Computed values

P1 Ta1 (#187)
functional: optB88-vdW
density of states N(E) averaged over approximately E$_F$ ± 0.2 eV: 0.157 states/eV per atom
mean Fermi velocity ⟨v$_F$⟩: 4.090 10⁵ m/s

wurtzite InSb (P63mc), +1% biaxial strain in the (0001) plane
functional: DFT-r2SCAN
(0001) out-of-plane strain: -0.387 %

Cu1 Zr1 (#8)
functional: DFT-PBEsol
length of lattice vector a: 6.436 Å
lattice parameter b: 8.162 Å
length of lattice vector c: 5.301 Å
D$_{calc}$: 7.618 g cm⁻³
mean nearest-neighbor separation: 2.611 Å
lattice angle β of the conventional cell: 104.3 °
measured: Cu1 Zr1 (amorphous, metallic glass): density = 7.33 g/cm³

delafossite ScAgO$_2$ (#166)
functional: optB88-vdW
G$_{VRH}$: 35.01 GPa
polycrystalline Young's modulus (Hill): 96.35 GPa
elastic constant C$_{11}$: 207.7 GPa
elastic constant C$_{12}$: 66.60 GPa
elastic constant C$_{13}$: 78.03 GPa